## single Mn adatom at a close-packed step on vicinal Cu(100)
r2SCAN+rVV10 results
remark: this method missed its lab check on barriers
hopping barrier on the upper terrace: 0.430 eV
hopping barrier along the step's foot: 0.288 eV
barrier for descending the step by a hop, from its upper edge: 0.705 eV
Ehrlich-Schwoebel barrier by a hop (descent saddle less terrace saddle): 0.400 eV
barrier for descending the step by exchange, from its upper edge: 0.565 eV
Ehrlich-Schwoebel barrier by exchange (descent saddle less terrace saddle): 0.259 eV

## amorphous In-Ga-O with In:Ga = 1:1, O atom (bonded to 2 In and 1 Ga at 1.82 to 2.16 Å), defect-free, quenched sample 4
r²SCAN results
remark: such values missed their lab check; a learned potential made the glass
quadrupole coupling C_Q of ¹⁷O: 5.51 MHz
field-gradient asymmetry η: 0.25

## β-Ga2O3, C(O)–H(i) center, in its lowest form at each charge
HSE results
remark: its two charges lie on unlike sites or axes; not checked against measurements
transition level above valence band (+1/-1): 2.63 eV
pressure coefficient of the transition level's height above the valence band (+1/-1): -1 meV/GPa
pressure coefficient of the transition level's depth below the conduction band (+1/-1): 47 meV/GPa

## fcc Rh Σ9 (114)[1-10] symmetrical tilt grain boundary with Cl impurity, most stable site, one solute atom per 1.23 nm²
r²SCAN results
shortest Cl-Rh distance from the solute: 2.37 Å
Bader charge of the Cl solute: -0.41 e
Voronoi volume of the Cl solute: 16.1 Å³

## a-SiO2 slab with 4.1 surface OH per nm², pentakis(dimethylamido)tantalum adsorbed on a full inhibitor layer of (dimethylamino)trimethylsilane (bound by SiMe3(NMe2) + H* → SiC3H9* + C2H7N; 2.8 per nm²), less one molecule per cell,, 1.45 nm² cell
r2SCAN+rVV10 results
remark: not checked against measurements; one patch of a glass that a learned potential made; the slab has a lower form
molecular adsorption energy (negative if bound): -0.70 eV

## gas-phase reaction e + GeCl3(OSiH3) → GeCl3 + SiH3O⁺ + 2e with rearrangement of the cation
ωB97M-V//ωB97X-D3(BJ) results
remark: not checked against measurements
thermochemical threshold energy at 0 K: 10.41 eV

## SiO2/Si(001), O atom (bonded to 2 Si at 1.61 to 1.62 Å with an angle of 131°; 3.4 Å from the defect's centre; 1.4 Å into the amorphous SiO2 from the interface) at a Si dangling bond (backed by three Si, a model of the Pb1 centre) (charge 0; spin moment 1 μB; 0.7 Å into the Si from the interface) in a stack
HSE results
remark: one small model of the interface
intrinsic-atomic-orbital (IAO) charge of O (ground state): -0.91 e

## SF6 on (2×1) Si0.5Ge0.5(100) with the dimer dangling bonds saturated by chlorine, one Cl per dimer atom, coverage 0.82 per nm², intact
r2SCAN+rVV10 results
remark: one random arrangement of the alloy
shortest nonbonded distance from adsorbate F to surface Cl: 3.19 Å
largest change in S-F bond length on adsorption: -0.003 Å